First-principles data

Within ωB97M-V//ωB97X-D3(BJ), the gas-phase dissociation TaMeCl3 → TaMeCl2 + Cl (remark: not checked against measurements; a ground state's spin is unsure) is found to have a bond dissociation energy at 0 K of 4.64 eV.
the gas-phase dissociation Si(iBu)Cl2 → SiCl2 + iBu was studied in CCSD(T)//ωB97X-D3(BJ) (remark: not checked against measurements), where its bond dissociation energy at 0 K equals 1.94 eV.